Rh substituting for Si in beta-Si3N4 (P63/m) (1 in 18) was studied in MACE-MPA-0 (machine-learned potential), where its substitution energy equals 7.96 eV.
Within HSEsol, InCo2Hf2(100) surface (No. 127) (7.1 Å thin film) (remark: doubtful: it includes the strain energy of another functional's geometry) is found to have a surface energy of 2.13 J/m².
Within DFT-PBEsol, GaIn2As2Sb (No. 164) (remark: without LO-TO splitting) is found to have a highest zone-center phonon of 148 cm⁻¹.
Within MACE-MPA-0 (machine-learned potential), a neutral native Rb interstitial (Rb_{i}) in AgPdRb2F6 (No. 139) (supercell size: 30 atoms, reference: pure elements) is found to have a formation energy of 0.23 eV.
Within r2SCAN+D3(BJ)-ATM, Rh4WMg3 (No. 139) (remark: doubtful: it includes the strain energy of another functional's geometry) is found to have a formation energy of -0.47 eV per atom.
Within DFT-r2SCAN, V6FeIr (Pm-3) is found to have a density of states within about 0.4 eV of the Fermi level of 0.712 states/eV per atom, a shear modulus (Hill average) of 120.4 GPa, a Young's modulus (Hill average) of 310.2 GPa, an elastic constant C11 of 464.1 GPa, an elastic constant C12 of 133.8 GPa and an elastic constant C44 of 97.31 GPa.
A neutral Pb monovacancy (V_{Pb}) (site 2 of 4) in Pb7SeTe6 (No. 139) (supercell size: 28 atoms, reference: pure elements) was studied in r2SCAN+rVV10 (remark: doubtful: it includes the strain energy of another functional's geometry), where its formation energy equals 2.06 eV.
A neutral Rh-on-Li antisite defect (Rh_{Li}) in RhScLiSb (No. 216) (64 atoms/cell) was studied in DFT-r2SCAN, where its mean outward shift of the defect site's first shell of neighbours equals 0.000 Å and its largest shift of a host atom equals 0.029 Å.
Pb3S2Se (No. 71) was studied in DFT-r2SCAN (remark: doubtful), where its electron effective mass equals 0.17 electron masses.
A substitutional Au impurity at the Rh site (Au_{Rh}) in PtRh2Zr5 (No. 69) (substituted fraction x = 1/8) was studied in DFT-HSE06, where its substitution energy equals 0.95 eV.
Within HISS, Al2Fe3(100) surface (No. 43) (4.3 Å thin film) (remark: doubtful: the cell's symmetry or starting geometry may have kept it from a lower structure) is found to have a magnetic moment of 1.72 μB per atom.
Within PBE0, a neutral Cd monovacancy (V_{Cd}) in ZnCdMg2O4 (No. 123) (32 atoms/cell) (remark: doubtful: the moment doesn't fit the electron count, so bands are partly filled on this k-mesh) is found to have a calculated widest gap near the Fermi level of 1.842 eV, a calculated gap between filled and empty levels of 0.000 eV, a net spin moment of the cell of 1.5 μB and a largest spin moment on one atom of 0.230 μB.